Calculated properties

When a surface O atom (bonded to 2 Si, and to La of the adsorbate; 1.7 Å below the adsorbate-free surface's top heavy atom) beside the adsorbed product of the step La-O-H* + HfCl4 → La-O-HfCl3* + HCl (earlier: LaCp3 binds at O-H and loses Cp as CpH, then H2O replaces the grafted group's Cp with OH, releasing CpH (twice)) on α-cristobalite SiO2(101) with 4.9 single silanols per nm² (coverage 0.61 per nm²) is calculated with HSE06 ΔSCF on r2SCAN+rVV10 geometries (remark: its lab check passed, but had no case like this; the product may have lower forms), the O 1s core-electron binding energy (CEBE) from the adsorbate-free substrate's vacuum level on a scale anchored to one measured line is 538.26 eV and the O 1s relative binding energy (substrate line set to zero) is 0.30 eV.